r2SCAN with HSE06's opening gives an a-SiO2/largely crystalline HfO2 stack with a dipole layer of 75% Pb/25% Ce oxide (remark: a learned potential made the glass) a theoretical E_g(slab) of 2.640 eV.

r2SCAN with HSE06's opening gives an a-SiO2/largely crystalline HfO2 stack with a dipole layer of 75% Ba/25% Sr oxide (remark: a learned potential made the glass) a theoretical E_g(slab) of 4.607 eV.

r2SCAN with HSE06's opening predicts that an a-SiO2/largely crystalline HfO2 stack with a dipole layer of 75% Gd/25% Ge oxide (remark: a learned potential made the glass; 4f levels left out) has a theoretical E_g(slab) of 4.925 eV.

r2SCAN with HSE06's opening gives an a-SiO2/largely crystalline HfO2 stack with a dipole layer of 75% Nb/25% Th oxide (remark: a learned potential made the glass) a theoretical E_g(slab) of 4.303 eV.

r2SCAN with HSE06's opening predicts that amorphous SiO2/predominantly crystalline HfO2 with an oxide layer of holmium at 3.6×10¹⁴ cations/cm² (remark: a learned potential made the glass; this method failed its lab check; 4f levels left out) has a theoretical E_g(slab) of 5.038 eV.

r2SCAN with HSE06's opening predicts that amorphous SiO2/largely crystalline HfO2 with an oxide layer of 75% U and 25% Te (remark: a learned potential made the glass) has a theoretical E_g(slab) of 2.669 eV.

r2SCAN with HSE06's opening gives an a-SiO2/largely crystalline HfO2 stack with a dipole layer of 75% Sc/25% Mg oxide (remark: a learned potential made the glass) a theoretical E_g(slab) of 4.926 eV.

r2SCAN with HSE06's opening gives amorphous SiO2/largely crystalline HfO2 with an oxide layer of Ta, at 3.6×10¹⁴ cations/cm² (remark: a learned potential made the glass; this method failed its lab check) a theoretical E_g(slab) of 4.787 eV.

r2SCAN with HSE06's opening gives an a-SiO2/largely crystalline HfO2 stack with a dipole layer of 50% B/50% Mo oxide (remark: a learned potential made the glass) a theoretical E_g(slab) of 3.243 eV.

r2SCAN with HSE06's opening gives an a-SiO2/largely crystalline HfO2 stack with a dipole layer of 75% Ag/25% Mg oxide (remark: a learned potential made the glass) a theoretical E_g(slab) of 3.374 eV.

r2SCAN with HSE06's opening predicts that an a-SiO2/largely crystalline HfO2 stack with a dipole layer of 50% Ge/50% La oxide, 3.6×10¹⁴ cations cm⁻² (remark: a learned potential made the glass; this method failed its lab check) has a theoretical E_g(slab) of 4.948 eV.

r2SCAN with HSE06's opening predicts that amorphous SiO2/largely crystalline HfO2 with an oxide layer of 75% Ac and 25% Pm (remark: a learned potential made the glass; 4f levels left out) has a theoretical E_g(slab) of 4.819 eV.

r2SCAN with HSE06's opening predicts that amorphous SiO2/largely crystalline HfO2 with an oxide layer of 50% Lu and 50% P (remark: a learned potential made the glass) has a theoretical E_g(slab) of 4.967 eV.

r2SCAN with HSE06's opening gives amorphous SiO2/predominantly crystalline HfO2 with an oxide layer of polonium at 3.6×10¹⁴ cations/cm² (remark: a learned potential made the glass; this method failed its lab check) a theoretical E_g(slab) of 3.809 eV.

r2SCAN with HSE06's opening gives an a-SiO2/largely crystalline HfO2 stack with a dipole layer of 50% Be/50% Y oxide (remark: a learned potential made the glass) a theoretical E_g(slab) of 5.054 eV.

r2SCAN with HSE06's opening predicts that an a-SiO2/largely crystalline HfO2 stack with a dipole layer of 50% La/50% Mg oxide (remark: a learned potential made the glass) has a theoretical E_g(slab) of 4.962 eV.